Simulation summary

bare Ni(111) substrate, ordered monolayer of the phosphonic acid C18H39O3P (R-PO(OH)2 → RPO3H* + ½ H2, R = octadecyl), molecules packed at 3.85 per nm², 1 to a cell by rev-vdW-DF2 (remark: not checked against measurements; uncertain by about 0.2 μB) → change in spin moment of the ferromagnetic slab upon adsorption 0.2 μB per molecule